First-principles data

When the band of the antisymmetric N-H stretch of weakly hydrogen-bonded NH2 bonded to Si (the higher in wavenumber of 2 such; one mode per cell) at the reacting site after the step Mo(CO)6 → Mo(CO)5* + CO on (0001) surface of β-Si3N4 bearing 6.0 NH2 and 6.0 NH per square nanometer (1.5 nm² per periodic cell) is calculated with rev-vdW-DF2 (remark: the product may have lower forms), the average interatomic distance in the bonds that stretch is 1.018 Å.
We ran rev-vdW-DF2 on the band of the antisymmetric B-H stretch of BH2 bonded to Si (one mode per cell) at the reacting site after the step BH3(g) → BH2* + H* (at the two atoms of one dimer (bare Si and bare Si)) on bare Si(001) slab with the (2×1) reconstruction (2.4 nm² per periodic cell) (remark: the product may have lower forms) and found that its average interatomic distance in the bonds that stretch is 1.201 Å.
When the band of the Ru-C stretch of CH bonded to two C and Ru (mixed with the skeletal bend at CH bonded to two C and Ru; the higher in wavenumber of 2 such; one mode per cell) at the reacting site after the step aniline → NHPh* + H* (aniline dissociates at a bond to H) on clean Ru(0001) (1.0 nm² per periodic cell) is calculated with rev-vdW-DF2 (remark: the product may have lower forms), the average interatomic distance in the bonds that stretch is 2.159 Å.
We ran GGA-PBEsol on the band of the O-H stretch of OH bonded to two Al (5 modes per cell) at the reacting site after the step O-H* + HfI4 → O-HfI3* + HI on hydroxylated α-Al2O3(0001), with 15.3 bridging OH per nm² (1.4 nm² cell) (remark: the product may have lower forms) and found that its average interatomic distance in the bonds that stretch is 0.974 Å.
We ran GGA-PBEsol on the band of the symmetric C-H stretch of CH3 bonded to Si (3 modes per cell) at the reacting site after the step Si-H* + SiMe3(NMe2) → Si-SiMe3* + HNMe2 on (0001)-oriented SiC (4H polytype) with one hydrogen atom bonded to each uppermost silicon atom (1.0 nm² per periodic cell) (remark: the product may have lower forms) and found that its average interatomic distance in the bonds that stretch is 1.105 Å.
We ran rev-vdW-DF2 on the band of the Si-O stretch of O bonded to Hf and Si (mixed with the Si-O stretch of OH bonded to Si; motion of the slab's own bonds; the higher in wavenumber of 2 such; one mode per cell) at the reacting site after the step O-H* + O-Hf(C5H5)(NMe2)2* → (O)2Hf(C5H5)(NMe2)* + HNMe2 (earlier: HfCp(NMe2)3 binds at O-H and loses NMe2 as HNMe2) on amorphous SiO2 surface model (OH coverage = 4.1 nm⁻²) (1.5 nm² per periodic cell) (remark: one small patch, and a learned potential made the glass; the product may have lower forms) and found that its average interatomic distance in the bonds that stretch is 1.630 Å.
When the band of the antisymmetric Al-N stretch of NH bonded to three Al (mixed with the skeletal bend at NH bonded to three Al; skeletal bend at Al bonded to four N; 9 modes per cell) on AlN(10-10) fully covered with Al–NH2 and N–H groups (one adsorbate per top-layer Al or N) (0.9 nm² per periodic cell) is calculated with GGA-PBEsol, the average interatomic distance in the bonds that stretch is 1.894 Å.
We ran rev-vdW-DF2 on the band of the antisymmetric Si-Cl stretch of Cl bonded to Si (one mode per cell) at the reacting site after the step SiH2Cl2(g) → SiHCl2* + H* (at the two atoms of one dimer (bare Si and bare Si)) on clean Si0.5Ge0.5(001)-2×1 (2.5 nm² per periodic cell) (remark: the product may have lower forms) and found that its average interatomic distance in the bonds that stretch is 2.075 Å.
When the band of the Ge-O stretch of O bonded to Ge and Mo (mixed with the skeletal bend at Mo bonded to Cl and three O; one mode per cell) at the reacting site after the step O-H* + MoO2Cl2 → O-MoO2Cl* + HCl on Ge(100)-(2×1):H,OH (one of each per dimer, OH at the same end of every dimer in a row) (1.3 nm² per periodic cell) is calculated with r2SCAN+rVV10 (remark: the product may have lower forms), the average interatomic distance in the bonds that stretch is 1.838 Å, the k_∥ (Cartesian, interatomic, along the bond) is 11.9 eV/Å² and the proportion of the band due to the named motion is 44 %.
We ran rev-vdW-DF2 on the band of the O-H stretch of hydrogen-bonded OH bonded to two Hf (the lower in wavenumber of 2 such; one mode per cell) at the reacting site after the step O-H* + Hf(OMe)4 → O-Hf(OMe)3* + MeOH on hydroxylated (-111) surface of monoclinic HfO2 with 2.3 terminal OH/nm² and 2.3 bridging OH/nm² (1.3 nm² per periodic cell) (remark: the product may have lower forms) and found that its average interatomic distance in the bonds that stretch is 1.003 Å.
We ran GGA-PBEsol on the band of the Ti-F stretch of F bonded to Ti (one mode per cell) on fluorinated anatase TiO2(101), with 5.2 terminal F and 5.2 bridging F per nm² (1.2 nm² per periodic cell) and found that its average interatomic distance in the bonds that stretch is 1.745 Å.
When the band of the N-H stretch of hydrogen-bonded NH3 bonded to Ga (mixed with the N-H stretch of hydrogen-bonded NH2 bonded to Ga; the highest in wavenumber of 3 such; 3 modes per cell) on GaN(0001) slab with its topmost Ga atoms present as 75% Ga–NH2 and 25% Ga–NH3 (1.0 nm² per periodic cell) is calculated with rev-vdW-DF2 (remark: the slab has an unscreened polarization field), the average interatomic distance in the bonds that stretch is 1.035 Å.